Formula & Symmetry & lab value & Functional & Magnetisation [T] \\
\hline
orthorhombic yttrium manganite & Pnma & YMnO3 (hexagonal, P63cm): saturation moment per atom = 0.04 μB (in a saturating field, average per Mn over oxygen-deficient strained film on Al2O3 with coexisting ferromagnetic and antiferromagnetic regions, SQUID magnetometry) & r2SCAN+U & 0.82 \\